Simulation summary

- monoclinic Ag (C2/m), (001)-plane biaxial strain: +1.2%: rVV10 density of states within about 0.2 eV of the Fermi level 0.279 states/eV per atom, mean Fermi velocity 13.83 10⁵ m/s, energy relative to the unstrained cell 1.192 meV/atom, mean in-plane stress, positive in tension 0.683 GPa